crystal	system	method	remark	result
slab model of the tetragonal HfO2 (101) surface (P42/nmc, free-standing, 5 cation layers)	1 O removed from each face of the 45 Å² slab cell with 2 Cl added for each one, indexed using cell edges of 3.6, 3.6 and 5.2 Å	one-shot HSE06 on r2SCAN+rVV10 orbitals and geometries	this method missed its lab check; the k-mesh can miss a band edge	ionization energy from the bulk VBM averaged over both surfaces 9.40 eV
self-standing TiO2(001) film of 6 cationic layers derived from the bulk brookite structure	indexed with a = 9.2 Å, b = 5.4 Å, c = 5.1 Å, clean slab biaxially strained by +2%	r2SCAN+rVV10	not checked against measurements; the k-mesh can miss a band edge	E_vac − E_VBM averaged over both surfaces 7.55 eV; electron affinity referenced to the mean vacuum level of the two surfaces 4.70 eV; calculated VBM–CBM gap (counting any surface states) 2.85 eV
a free-standing (001) film of 5 cation layers cut from polar orthorhombic (Pca21) ZrO2	polar axis c, bare, faces named by its polarization as cut	HSE06 on r2SCAN+rVV10 geometries	not checked against measurements; the film left that phase as it relaxed, and what it became depends on the search; the k-mesh can miss a band edge	surface ionization energy at the positive end of the polarization 7.68 eV; ionization potential (IP) of the negative polar face 7.97 eV; electron affinity (EA) on the face with positive polarisation charge 3.02 eV; electron affinity (negative polarization face) 3.30 eV; calculated VBM–CBM gap (counting any surface states) 4.67 eV
unsupported (110) nanosheet comprising 8 cationic layers of orthorhombic Pca21-Hf0.5Zr0.5O2	[001] polar axis, Hf and Zr on alternating atomic planes, HCl adsorbed on both surfaces at 1 per 37 Å² each	r2SCAN+rVV10	not checked against measurements; sensitive to the arrangement of H; the k-mesh can miss a band edge	E_vac − E_VBM averaged over both surfaces 7.97 eV; electron affinity referenced to the mean vacuum level of the two surfaces 3.51 eV; calculated VBM–CBM gap (counting any surface states) 4.46 eV
unsupported (100) nanosheet comprising 6 cationic layers of orthorhombic Pca21-HfO2	polar axis c, 1×2 cell, bare, doped with 1 Ti for Hf per 51 Å² cell, dopants in the middle layers	r2SCAN+rVV10	not checked against measurements; the doped film is only metastable; the k-mesh can miss a band edge	higher of the two faces' vacuum levels minus the valence band edge energy 7.66 eV; IE (lower-E_vac face) 7.56 eV; depth of the conduction band minimum below the higher of the two surface vacuum levels 4.57 eV; depth of the conduction band minimum below the lower of the two surface vacuum levels 4.47 eV; calculated VBM–CBM gap (counting any surface states) 3.09 eV
free-standing (-111) slab of monoclinic (P21/c) ZrO2 with 6 cation layers	clean film with 2 Al on the Zr sublattice and 1 O vacancy per cell (A = 44 Å²), Al in the cation layer nearest the vacuum	r2SCAN+rVV10	not checked against measurements; the k-mesh can miss a band edge	depth of the valence band maximum below the vacuum level of the face near the dopants 6.68 eV; VBM depth below the far-side vacuum level 6.56 eV; EA (surface nearest the dopants) 3.07 eV; depth of the conduction band minimum below the vacuum level of the far face 2.96 eV; calculated VBM–CBM gap (counting any surface states) 3.60 eV
a free-standing (10-10) film of 6 cation layers cut from α (corundum, R-3c) Ga2O3	indexed on a 5.0 × 5.0 × 13.4 Å cell, bare	one-shot HSE06 on r2SCAN+rVV10 orbitals and geometries	this method missed its lab check; the k-mesh can miss a band edge	ionization energy from the bulk VBM averaged over both surfaces 8.72 eV